Calculated properties

## Ti1 Zn1 in P4/mmm, No. 123, (1 0 1) facet, 18.0 Å thick layer
r²SCAN results
electron work function: 4.4 eV

## Cu1 Pd2 Zr1 in I4/mmm, No. 139, (1 0 0) facet, 7.9 Å thick layer
DFT-LDA results
electron work function: 4.5 eV

## Ag3 Pt2 in P4_2/m, No. 84, (1 1 0) facet, 8.9 Å thick layer
vdW-DF3-opt1 results
electron work function: 5.0 eV

## Y2Pt6Al in C2/m, (001) surface, 12.0 Å film
HSE results
electron work function: 4.6 eV